{"compound": "orthorhombic MgInSnAs₃", "space_group": "Imm2", "system": "indium-site germanium (Ge(In))", "method": "a hydrogen-like model (on r2SCAN+rVV10's band mass)", "remark": "a hydrogen-like estimate", "ionisation energy ΔE_D of the germanium donor [eV]": 0.01, "deepest defect level measured from the nearest band edge [eV]": 0.01}